yttrium tantalate (010) (#14), film thickness 9.9 Å; revTPSS; ionisation energy 7.36 eV
HfSe2 (P21/c), (001) surface, 9.9 Å film; RPBE; ionisation energy 5.16 eV
B4 magnesia (10-10), film thickness 14.3 Å; PBEsol; ionisation energy 5.47 eV; vs observed: MgO (Fm-3m): ionisation energy 6.7 eV (MIES)
YIn2GaN4 (yttrium indium gallium nitride) (#8), (010) facet, film thickness 8.9 Å; PBE; ionisation energy 4.41 eV
rock salt lithium bromide (001) (#225), film thickness 8.3 Å; PBE; ionisation energy 6.60 eV
CdZnSe2 (cadmium zinc selenide) (#156), (11-20) facet, film thickness 6.2 Å; PBEsol; ionisation energy 5.86 eV
diamond-cubic Ge (Fd-3m), (111) surface, 6.7 Å film, hydrogen-capped; PBE; ionisation energy 4.65 eV
LaBiOSe2 (100) (#129), film thickness 8.2 Å; PBE+D3; ionisation energy 4.86 eV
BiSbSe2Te (#160), two-dimensional (2D) nanosheet, 1L; r2SCAN+D3(BJ); ionisation energy 5.77 eV
Ge2SeTe (Pmc21), sheet, 1 layer; optB88-vdW (remark: doubtful); ionisation energy 4.52 eV
InGaAlAs3, (10-10) film, about 7 Å thick (on the ordered crystal's own axes), with Sb for the outermost As; r2SCAN; ionisation energy 4.20 eV
TaVO5 (tantalum vanadium oxide) (#11), (010) facet, film thickness 3.7 Å; r2SCANh; ionisation energy 7.76 eV
beta-GaS (P63/mmc), sheet, 3 layers; PBE0@PBE; ionisation energy 6.63 eV; vs observed: GaS (P63/mmc): ionisation energy 6.5 eV
tetragonal rutile stannic oxide (001), film thickness 8.0 Å; PBE0@PBE; ionisation energy 8.17 eV; vs observed: SnO2 (P42/mnm): ionisation energy 8.6 eV
caesium bifluoride, slab model of the (100) surface, about 9 Å thick, orientation given in the ordered crystal's axes, with bromine in place of the outermost fluorine; revPBE; ionisation energy 6.19 eV
ZrSnS4 (zirconium tin sulfide) (#10), two-dimensional (2D) nanosheet, 4 ML; HSE03; ionisation energy 6.91 eV
orthorhombic tin(II) sulfide (110) (#62), film thickness 9.5 Å; MS2; ionisation energy 5.13 eV; vs observed: SnS (Pnma): ionisation energy 4.71 eV (single crystal, 300 K, XPS)
Ga2AlAs3 (gallium aluminum arsenide) (#156), (11-20) facet, film thickness 8.0 Å; PBE+D3(BJ); ionisation energy 5.08 eV
GaAl2Sb2As (Imm2), (100) surface, 4.3 Å film; r2SCAN; ionisation energy 5.45 eV
Zr4S4TeSe3, two-dimensional (2D) nanosheet; PBEsol; ionisation energy 5.43 eV
SnGeS2Se2 (#8), two-dimensional (2D) nanosheet, 1L; revPBE+D3(BJ); ionisation energy 5.99 eV
CaCdI4 (calcium cadmium iodide) (#10), two-dimensional (2D) nanosheet, 4 ML; HSEsol; ionisation energy 7.14 eV
rock-salt ZnO (Fm-3m), (001) surface, 4.3 Å film; PBE+D3(BJ); ionisation energy 5.20 eV; vs observed: ZnO (P63mc): ionisation energy 7.7 eV (hole-blocking layer, quoted as HOMO level)
In2PSb (11-20) (#156), film thickness 17.8 Å; PBE; ionisation energy 4.53 eV